First-principles data

formula  symmetry  method  V/N [Å3/atom]
Sc₄YN₅  C2/m, #12  PET-MAD-S 1.6 (machine-learned potential)  12.0
PdFe2  C2/c  EAM (force field)  12.8